the aqueous oxidation of the Si-Si bond of SiH2(SiH3)-SiH3 (a cluster model of silicon) by H2O2 with HF, 3 further explicit waters, etchant at 1 mol/L, its parts already together, one-step oxidation; ωB97M-V/SMD//B3LYP-D4 (remark: this method missed its lab check); reactant-complex free energy at 25 °C, referenced to the free reactants: 28.3 kJ mol⁻¹; Gibbs energy of the transition state relative to the separated reactants (2 Si-O bonds form, Si-Si breaks, O-O breaks and 2 H transfers, 25 °C): 129.9 kJ/mol; relative Gibbs energy of the post-reaction complex (25 °C, separated reactants as zero): -467.3 kJ mol⁻¹
Zn-O bond cleavage in Zn(OH)(H2O)2-OZn(OH)(H2O)2 (a cluster model for In, Ga, Zn or Sn oxides such as IGZO or ITO) by aqueous H3PO4, 3 further explicit waters, etchant at 1 mol/L, a path on which the metal first binds the new group; ωB97M-V/C-PCM//B3LYP-D4 (remark: this method missed its lab check; includes the metal's uptake of water; the metal may hold too few waters; forms with a further bridge, which can be much lower, were left out); reactant-complex free energy at 25 °C, referenced to the free reactants: -32.2 kJ mol⁻¹; Gibbs free energy change from the separated reactants to the bond-intact intermediate bearing a new non-water ligand on the metal center at 25 °C: -91.2 kJ mol⁻¹; ΔG‡(TS2) with respect to the separated reactants for Zn–O bond scission at 25 °C: -52.4 kJ mol⁻¹; relative Gibbs energy of the post-reaction complex (25 °C, separated reactants as zero): -67.8 kJ mol⁻¹
Si-Ge bond breaking by HF(aq) in SiGe modeled as a SiH2(OH)-Ge(SiH3)3 cluster, 3 further explicit waters, etchant at 1 mol/L, associative path; ωB97M-V/SMD//B3LYP-D4 (remark: this method missed its lab check); reactant-complex free energy at 25 °C, referenced to the free reactants: 20.7 kJ mol⁻¹; ΔG(separated reactants → TS1) for Si-F formation with 2 H transfers at 25 °C: 53.2 kJ mol⁻¹; ΔG for forming the first intermediate, an adduct, from the separate reactants at 25 °C: 45.0 kJ mol⁻¹; Gibbs free energy of the second intermediate (bond cleaved, new group on the central atom) relative to the separated reactants at 25 °C: 27.9 kJ mol⁻¹; Gibbs free energy of TS3 (H transfer) relative to the separated reactants at 25 °C: 28.3 kJ mol⁻¹; relative Gibbs energy of the post-reaction complex (25 °C, separated reactants as zero): -72.7 kJ mol⁻¹
aqueous cleavage of the Si-H bond of Si(SiH3)(NH2)(OH)-H (a cluster model of silicon with nitrogen) by HF, 3 further explicit waters, etchant at 1 mol/L, associative path; LC-ωPBE-D3(BJ)/SMD//B3LYP-D4 (remark: this method missed its lab check); reactant-complex free energy at 25 °C, referenced to the free reactants: 5.5 kJ mol⁻¹; Gibbs energy of the first transition state relative to the separated reactants (Si-F forms and Si-O forms, 25 °C): 47.7 kJ/mol; ΔG(INT) vs. separated reactants (adduct, 25 °C): 10.6 kJ mol⁻¹; ΔG‡ of TS2 measured from the separated reactants at 25 °C (Si–H scission and 3 H transfers): 57.7 kJ mol⁻¹; relative Gibbs energy of the post-reaction complex (25 °C, separated reactants as zero): -121.0 kJ mol⁻¹
cleavage of the Si–C bond of Si(OSiH3)3–CH3, a molecular model of a low-κ organosilicate dielectric, by a pair of HF molecules in water, 3 further explicit waters, etchant at 1 mol/L, its parts already together, associative path; r²SCAN-D4/SMD//B3LYP-D4 (remark: this method missed its lab check); reactant-complex free energy at 25 °C, referenced to the free reactants: 31.8 kJ mol⁻¹; ΔG at 25 °C from the separated reactants to the first transition state (Si–F bond formation with hydrogen transfer): 80.2 kJ mol⁻¹; ΔG(INT) vs. separated reactants (adduct, 25 °C): 67.3 kJ mol⁻¹; G(TS2) − ΣG(isolated reactants) for Si–C breaking with 2 H transfers at 25 °C: 159.0 kJ mol⁻¹; relative Gibbs energy of the post-reaction complex (25 °C, separated reactants as zero): -66.5 kJ mol⁻¹
H3O⁺-mediated Ga–P bond hydrolysis in Ga(OH)2(H2O)–PH2 (GaP cluster model) in aqueous solution, 4 further explicit waters, etchant at 1 mol/L, hydrolysis; ωB97M-V/C-PCM//B3LYP-D4 (remark: this method missed its lab check; includes the metal's uptake of water; the metal may hold too few waters); reactant-complex free energy at 25 °C, referenced to the free reactants: -30.7 kJ mol⁻¹; free energy of activation for step 1 (hydrogen transfer) relative to the separate reactants at 25 °C: 37.0 kJ mol⁻¹; relative Gibbs free energy of the intermediate at 25 °C (bond not yet cleaved, nothing new on the metal centre apart from water, separated reactants = 0): -1.1 kJ mol⁻¹; relative Gibbs energy of the post-reaction complex (25 °C, separated reactants as zero): -25.1 kJ mol⁻¹
the aqueous cleavage of the In-O bond of [In(OH)3-OSi(OH)3]⁻ (a cluster model of a silicate of In) by HCl, 3 further explicit waters, etchant at 1 mol/L, its parts already together, a path on which the metal first binds the new group; PBE0-D3(BJ)/SMD//B3LYP-D4 (remark: this method missed its lab check; includes the metal's uptake of water; the metal may hold too few waters; forms with a further bridge, which can be much lower, were left out); reactant-complex free energy at 25 °C, referenced to the free reactants: -48.9 kJ mol⁻¹; G(TS1) − G(separated reactants) for In–Cl formation at 25 °C: -37.2 kJ mol⁻¹; relative Gibbs energy of intermediate 1 (bond intact, new group other than H2O on the metal center, 25 °C, separated reactants = 0): -67.8 kJ mol⁻¹; Gibbs free energy change from the isolated reactants to the second transition state (involving 2 H transfers) at 25 °C: -40.5 kJ mol⁻¹; ΔG(separated reactants → Int2) at 25 °C, with the bond still intact and a new ligand other than water on the metal: -58.1 kJ mol⁻¹; ΔG‡ for In-O bond cleavage via TS3 measured from the separated reactants at 25 °C: -52.7 kJ mol⁻¹
the aqueous oxidation of the Si-Ge bond of Si(GeH3)(OH)2-GeH3 (a cluster model of SiGe) by H2O2, 3 further explicit waters, etchant at 1 mol/L, multistep oxidation; ωB97M-V/SMD//B3LYP-D4 (remark: this method missed its lab check); reactant-complex free energy at 25 °C, referenced to the free reactants: 21.1 kJ mol⁻¹; ΔG at 25 °C from the separated reactants to the first transition state (Si–O bond formation with hydrogen transfer): 69.5 kJ mol⁻¹; ΔG(INT) vs. separated reactants (adduct, 25 °C): 68.4 kJ mol⁻¹; Gibbs energy of the second transition state relative to the separated reactants (Ge-O forms, Si-Ge breaks, O-O breaks and 2 H transfers, 25 °C): 99.2 kJ/mol; relative Gibbs energy of the post-reaction complex (25 °C, separated reactants as zero): -455.1 kJ mol⁻¹
Ge-O bond breaking by HF(aq) in GeO2 modeled as a GeF3-OGe(OH)3 cluster, 3 further explicit waters, etchant at 1 mol/L, associative path; ωB97M-V/SMD//B3LYP-D4 (remark: this method missed its lab check); reactant-complex free energy at 25 °C, referenced to the free reactants: 19.1 kJ mol⁻¹; ΔG for forming the first intermediate, an adduct, from the separate reactants at 25 °C: -40.0 kJ mol⁻¹; Gibbs free energy change ΔG on going from the separated reactants to the second TS (Ge–O bond formation) at 25 °C: -25.3 kJ mol⁻¹; ΔG(IM2) relative to isolated reactants (adduct, T = 25 °C): -44.8 kJ mol⁻¹; relative Gibbs energy of intermediate 3 (adduct, 25 °C, separated reactants = 0): -53.1 kJ mol⁻¹; ΔG of adduct intermediate IM4 with respect to the separate reactants at 25 °C: -39.1 kJ mol⁻¹
wet-etch step in which aqueous H2PO4⁻ breaks the Si-O bond of the SiO2 cluster model Si(OSiH3)(OH)2-OSiH3, 3 further explicit waters, etchant at 1 mol/L, associative path; ωB97M-V/SMD//B3LYP-D4 (remark: this method missed its lab check); reactant-complex free energy at 25 °C, referenced to the free reactants: 12.9 kJ mol⁻¹; G(TS1) − G(separated reactants) for Si–O formation at 25 °C: 43.5 kJ mol⁻¹; ΔG(INT) vs. separated reactants (adduct, 25 °C): 35.7 kJ mol⁻¹; relative Gibbs energy of TS2 (Si-O cleavage and H transfer, 25 °C, separated reactants = 0): 56.0 kJ mol⁻¹; relative Gibbs energy of the post-reaction complex (25 °C, separated reactants as zero): 11.7 kJ mol⁻¹
wet-etch step in which aqueous OH⁻ breaks the In-As bond of the InAs cluster model InCl2(H2O)-AsH2, 3 further explicit waters, etchant at 1 mol/L, hydrolysis; LC-ωPBE-D3(BJ)/SMD//B3LYP-D4 (remark: this method missed its lab check; includes the metal's uptake of water; the metal may hold too few waters); reactant-complex free energy at 25 °C, referenced to the free reactants: -40.7 kJ mol⁻¹; Gibbs energy of the first transition state relative to the separated reactants (3 H transfers, 25 °C): 62.4 kJ/mol; relative Gibbs free energy of the intermediate at 25 °C (bond not yet cleaved, nothing new on the metal centre apart from water, separated reactants = 0): -2.3 kJ mol⁻¹; ΔG‡(TS2) with respect to the separated reactants for In–As bond scission at 25 °C: 3.5 kJ mol⁻¹; relative Gibbs energy of the post-reaction complex (25 °C, separated reactants as zero): 1.6 kJ mol⁻¹
the aqueous oxidation of the In-Sb bond of InCl2(H2O)-SbH2 (a cluster model of InSb) by H2O2, 3 further explicit waters, etchant at 1 mol/L, multistep oxidation; ωB97M-V/C-PCM//B3LYP-D4 (remark: this method missed its lab check; includes the metal's uptake of water; the metal may hold too few waters); reactant-complex free energy at 25 °C, referenced to the free reactants: 15.4 kJ mol⁻¹; Gibbs energy of the first intermediate relative to the separated reactants (with the bond whole and no new group other than water on the metal after the oxidant has split, 25 °C): -180.5 kJ/mol; Gibbs free energy change from the isolated reactants to the second transition state (involving 2 H transfers) at 25 °C: -176.5 kJ mol⁻¹; Gibbs energy of the second intermediate relative to the separated reactants (with the bond whole and no new group other than water on the metal after the oxidant has split, 25 °C): -234.7 kJ/mol; relative Gibbs energy of the post-reaction complex (25 °C, separated reactants as zero): -281.4 kJ mol⁻¹
wet-etch step in which aqueous HF2⁻ breaks the Si-Ge bond of the SiGe cluster model Si(GeH3)3-GeH3, 3 further explicit waters, etchant at 1 mol/L, associative path; ωB97M-V/SMD//B3LYP-D4 (remark: this method missed its lab check); reactant-complex free energy at 25 °C, referenced to the free reactants: 29.3 kJ mol⁻¹; ΔG(separated reactants → TS1) for Si-F formation with 2 H transfers at 25 °C: 72.3 kJ mol⁻¹; ΔG for forming the first intermediate, an adduct, from the separate reactants at 25 °C: 67.6 kJ mol⁻¹; ΔG‡(TS2) with respect to the separated reactants for Si–Ge bond scission at 25 °C: 98.6 kJ mol⁻¹; Gibbs free energy of the second intermediate (bond cleaved, new group on the central atom) relative to the separated reactants at 25 °C: 90.1 kJ mol⁻¹; relative Gibbs energy of the post-reaction complex (25 °C, separated reactants as zero): -28.6 kJ mol⁻¹
the aqueous cleavage of the Si-N bond of Si(OH)3-NHSiH3 (a cluster model of silicon nitride) by water, 3 further explicit waters, in pure water, associative path; r²SCAN-D4/SMD//B3LYP-D4 (remark: this method missed its lab check); reactant-complex free energy at 25 °C, referenced to the free reactants: 6.3 kJ mol⁻¹; ΔG(separated reactants → TS1) for Si-O formation with 2 H transfers at 25 °C: 73.3 kJ mol⁻¹; ΔG(INT) vs. separated reactants (adduct, 25 °C): 22.3 kJ mol⁻¹; relative Gibbs energy of the post-reaction complex (25 °C, separated reactants as zero): -28.7 kJ mol⁻¹
Si nitride Si-N scission by HCl (Si(NHSiH3)2(OH)-NHSiH3 cluster, aqueous phase), 3 further explicit waters, etchant at 1 mol/L, its parts already together, associative path; PBE0-D3(BJ)/SMD//B3LYP-D4 (remark: this method missed its lab check); reactant-complex free energy at 25 °C, referenced to the free reactants: 1.0 kJ mol⁻¹; G(TS1) − G(separated reactants) for Si–Cl formation at 25 °C: 46.4 kJ mol⁻¹; ΔG(INT) vs. separated reactants (adduct, 25 °C): 40.1 kJ mol⁻¹; ΔG‡(TS2) with respect to the separated reactants for Si–N bond scission at 25 °C: 52.7 kJ mol⁻¹; relative Gibbs energy of the post-reaction complex (25 °C, separated reactants as zero): 15.6 kJ mol⁻¹
Zr(OH)3-NH2 + HF/H3O⁺ reaction (aq, Zr–N cleavage, cluster model of oxidized Zr nitride surface), 3 further explicit waters, etchant at 1 mol/L, its parts already together, a path on which the metal first binds the new group; PBE0-D3(BJ)/SMD//B3LYP-D4 (remark: this method missed its lab check; includes the metal's uptake of water; the metal may hold too few waters); reactant-complex free energy at 25 °C, referenced to the free reactants: -140.5 kJ mol⁻¹; G(TS1) − G(separated reactants) for Zr–F formation at 25 °C: -92.2 kJ mol⁻¹; Gibbs free energy change from the separated reactants to the bond-intact intermediate bearing a new non-water ligand on the metal center at 25 °C: -163.3 kJ mol⁻¹; ΔG‡(TS2) with respect to the separated reactants for Zr–N bond scission at 25 °C: -118.9 kJ mol⁻¹; relative Gibbs energy of the post-reaction complex (25 °C, separated reactants as zero): -173.1 kJ mol⁻¹
the aqueous cleavage of the Si-O bond of Si(OH)3-OH by HF2⁻, 3 further explicit waters, etchant at 1 mol/L, associative path; r²SCAN-D4/SMD//B3LYP-D4 (remark: this method missed its lab check); reactant-complex free energy at 25 °C, referenced to the free reactants: -5.8 kJ mol⁻¹; ΔG at 25 °C from the separated reactants to the first transition state (Si–F bond formation with hydrogen transfer): 40.2 kJ mol⁻¹; ΔG for forming the first intermediate, an adduct, from the separate reactants at 25 °C: 22.7 kJ mol⁻¹; Gibbs free energy change from the isolated reactants to the second transition state (involving 2 H transfers) at 25 °C: 23.9 kJ mol⁻¹; ΔG(IM2) relative to isolated reactants (adduct, T = 25 °C): 18.9 kJ mol⁻¹; ΔG‡ for Si-O bond cleavage via TS3 measured from the separated reactants at 25 °C: 23.2 kJ mol⁻¹
Si nitride Si-N scission by HF (SiF3-NHSiH3 cluster, aqueous phase), 3 further explicit waters, etchant at 1 mol/L, associative path; ωB97M-V/SMD//B3LYP-D4 (remark: this method missed its lab check); reactant-complex free energy at 25 °C, referenced to the free reactants: 28.3 kJ mol⁻¹; ΔG(separated reactants → TS1) for Si-F formation with 2 H transfers at 25 °C: 33.0 kJ mol⁻¹; ΔG for forming the first intermediate, an adduct, from the separate reactants at 25 °C: -0.8 kJ mol⁻¹; Gibbs free energy change from the isolated reactants to the second transition state (involving 2 H transfers) at 25 °C: 2.1 kJ mol⁻¹; ΔG(IM2) relative to isolated reactants (adduct, T = 25 °C): -24.0 kJ mol⁻¹; G_rel of the 3rd TS (Si-O bond-forming step, T = 25 °C, zero at separated reactants): -12.8 kJ mol⁻¹
aqueous cleavage of the Si-O bond of Si(OH)2-O in the ring Si(OH)2O(SiH2O)3 (a cluster model of SiO2) by HF, 3 further explicit waters, etchant at 1 mol/L, associative path; r²SCAN-D4/SMD//B3LYP-D4 (remark: this method missed its lab check); reactant-complex free energy at 25 °C, referenced to the free reactants: 18.5 kJ mol⁻¹; ΔG(separated reactants → TS1) for Si-F formation with 2 H transfers at 25 °C: 48.9 kJ mol⁻¹; ΔG for forming the first intermediate, an adduct, from the separate reactants at 25 °C: 29.6 kJ mol⁻¹; relative Gibbs energy of TS2 (hydrogen transfer, 25 °C, separated reactants as zero): 37.4 kJ mol⁻¹; ΔG(IM2) relative to isolated reactants (adduct, T = 25 °C): 42.9 kJ mol⁻¹; ΔG‡ for Si-O bond cleavage via TS3 measured from the separated reactants at 25 °C: 44.1 kJ mol⁻¹
cleavage of the Si–O bond in Si(CH3)(OH)2-OH, a molecular model of low-k organosilicate glass, by aqueous HF + H3O⁺, 3 further explicit waters, etchant at 1 mol/L, its parts already together, associative path; DLPNO-CCSD(T)/CBS//B3LYP-D4 plus ωB97M-V/SMD solvation (remark: this method missed its lab check); reactant-complex free energy at 25 °C, referenced to the free reactants: 25.4 kJ mol⁻¹; ΔG(separated reactants → TS1) for Si-F formation with 3 H transfers at 25 °C: 73.6 kJ mol⁻¹; ΔG for forming the first intermediate, an adduct, from the separate reactants at 25 °C: 20.5 kJ mol⁻¹; ΔG(IM2) relative to isolated reactants (adduct, T = 25 °C): 20.1 kJ mol⁻¹; relative Gibbs energy of the post-reaction complex (25 °C, separated reactants as zero): -11.6 kJ mol⁻¹
Ga-P bond-breaking step in wet etching of GaP (modeled by the Ga(OH)2(H2O)-PH2 cluster) by liquid water, no further explicit waters, etchant at 1 mol/L, hydrolysis; PBE0-D3(BJ)/SMD//B3LYP-D4 (remark: this method missed its lab check; includes the metal's uptake of water; the metal may hold too few waters); reactant-complex free energy at 25 °C, referenced to the free reactants: -0.1 kJ mol⁻¹; Gibbs energy of the first transition state relative to the separated reactants (2 H transfers, 25 °C): 69.1 kJ/mol; relative Gibbs free energy of the intermediate at 25 °C (bond not yet cleaved, nothing new on the metal centre apart from water, separated reactants = 0): 13.9 kJ mol⁻¹; relative Gibbs energy of the post-reaction complex (25 °C, separated reactants as zero): 10.9 kJ mol⁻¹
the aqueous cleavage of the Si-H bond of SiF3-H by water, 3 further explicit waters, in pure water, associative path; PBE0-D3(BJ)/SMD//B3LYP-D4 (remark: this method missed its lab check); reactant-complex free energy at 25 °C, referenced to the free reactants: 24.1 kJ mol⁻¹; ΔG for forming the first intermediate, an adduct, from the separate reactants at 25 °C: 5.9 kJ mol⁻¹; ΔG(IM2) relative to isolated reactants (adduct, T = 25 °C): 8.1 kJ mol⁻¹; Gibbs energy of the third transition state relative to the separated reactants (Si-H breaks and 2 H transfers, 25 °C): 54.6 kJ/mol; relative Gibbs energy of the post-reaction complex (25 °C, separated reactants as zero): -62.8 kJ mol⁻¹
the aqueous oxidation of the Ge-Ge bond of GeH2F-GeH3 (a cluster model of germanium) by H2O2, 3 further explicit waters, etchant at 1 mol/L, multistep oxidation; ωB97M-V/C-PCM//B3LYP-D4 (remark: this method missed its lab check); reactant-complex free energy at 25 °C, referenced to the free reactants: 26.8 kJ mol⁻¹; ΔG(INT) vs. separated reactants (adduct, 25 °C): 79.8 kJ mol⁻¹; Gibbs energy of the second transition state relative to the separated reactants (2 Ge-O bonds form, Ge-Ge breaks and O-O breaks, 25 °C): 130.3 kJ/mol; relative Gibbs energy of the post-reaction complex (25 °C, separated reactants as zero): -348.2 kJ mol⁻¹
SiON wet-etch step in which HF and H3O⁺ jointly cleave the Si-O bond of the model cluster SiF3-OSi(NH2)3 in water, 3 further explicit waters, etchant at 1 mol/L, its parts already together, associative path; LC-ωPBE-D3(BJ)/SMD//B3LYP-D4 (remark: this method missed its lab check); reactant-complex free energy at 25 °C, referenced to the free reactants: -20.8 kJ mol⁻¹; ΔG at 25 °C from the separated reactants to the first transition state (Si–F bond formation with hydrogen transfer): -13.4 kJ mol⁻¹; ΔG for forming the first intermediate, an adduct, from the separate reactants at 25 °C: -64.9 kJ mol⁻¹; Gibbs free energy change ΔG on going from the separated reactants to the second TS (Si–O bond formation) at 25 °C: -40.0 kJ mol⁻¹; ΔG(IM2) relative to isolated reactants (adduct, T = 25 °C): -74.7 kJ mol⁻¹; relative Gibbs energy of intermediate 3 (adduct, 25 °C, separated reactants = 0): -44.8 kJ mol⁻¹